CaZn3Se4 in P-43m was studied in r2SCAN, where its calculated band gap equals 1.88 eV. rhombohedral Co4 Hf3 Zn1 in R-3m was studied in LDA, where its magnetic moment equals 0.17 μB per atom. rhombohedral Al1 In1 Sb4 Sc2 in R3m was studied in SevenNet-0 (machine-learned potential), where its lowest optical phonon at the zone centre (negative if imaginary) equals 24.00 cm⁻¹. orthorhombic C1 N1 Nb1 Ta1 in Pmn21 was studied in HSE06 (remark: doubtful: it includes the strain energy of another functional's geometry), where its formation energy equals -0.93 eV per atom. tetragonal titanium nickelide (TiNi) in P4/nmm was studied in HISS, where its lowest optical phonon at the zone centre (negative if imaginary) equals 150.9 cm⁻¹. orthorhombic Hg1 Pb2 Sn2 Te5 in Imm2 was studied in r2SCAN (remark: without LO-TO splitting), where its highest zone-center phonon equals 116 cm⁻¹. monoclinic Bi2 Ge2 In3 in C2/m was studied in HSE12s, where its lowest optical phonon at the zone centre (negative if imaginary) equals 25.62 cm⁻¹. Within PBE0, trigonal Bi4 S7 Sn1 in P-3m1 is found to have a calculated band gap of 1.62 eV. Within HSE06+D3(BJ), rhombohedral Ge1 I6 Sr2 in R-3m is found to have a calculated band gap of 2.32 eV. Within HSE12s, monoclinic Ge2 Pb1 Si2 in Cm (remark: doubtful) is found to have a calculated smallest direct gap of 0.395 eV. BaSrCa2Cu in P4/mmm was studied in PET-OMat-S (machine-learned potential), where its volume equals 42.1 Å³ per atom. tetragonal Ba2 Hf1 Se4 in I4/mmm (biaxially strained by +0.5% in the (001) plane) was studied in PBEsol, where its energy relative to the unstrained cell equals 0.436 meV/atom and its mean in-plane stress, positive in tension equals 0.585 GPa.